With DFT (r2SCAN), we obtain for Mg3NBi [Pm-3m] (at 10 GPa) a lowest zone-center optical phonon frequency (negative if imaginary) of 169.2 cm⁻¹, an average lattice thermal conductivity at 300 K of 10.98 W/mK and an isotropic average of the lattice thermal conductivity tensor at 300 K in the absence of isotopic disorder of 11.33 W/mK.
Calculations on Mo3Ru [Immm] with hybrid DFT (HSE06) yield a density of states within about 0.2 eV of the Fermi energy of 0.682 states/eV per atom and an avg. Fermi velocity vF of 5.471 10⁵ m/s.
With WC, we obtain for AlCNSi [P3m1] (pressurized to 4 GPa) a calculated minimum direct energy gap of 4.284 eV.
With hybrid DFT (HSE06), we obtain for As2CdP2Sr4Zn [Pm] a calculated electronic band gap of 0.99 eV.
With DFT (r2SCAN), we obtain for AlCu6Zn [P-6m2] a basal-plane ρe-ph at 300 K of 4.564 μΩ-cm, a phonon-induced electrical resistivity in the c direction at 300 K of 3.166 μΩ-cm, a dimensionless electron–phonon coupling λel-ph of 0.228 and an electronic mean free path at T = 300 K of 22.80 nm.
Calculations on AlGa6N8Y [P-42m] with r²SCAN+SOC yield a cell volume per atom of 12.0 Å³ per atom.
Calculations on CaHfO7Si2 [C2] with DFT-PBEsol yield a modulus of rigidity (Hill average) of 64.15 GPa, a VRH-averaged elastic modulus E of 167.7 GPa, an isotropic Poisson ratio (VRH) of 0.307, a polycrystalline longitudinal elastic wave velocity vl of 6.963 km s⁻¹ and an isotropic aggregate VS of 3.674 km s⁻¹.
With WC, we obtain for C4Nb2SiTa [P3m1] a density of states within about 0.2 eV of the Fermi energy of 0.491 states/eV per atom.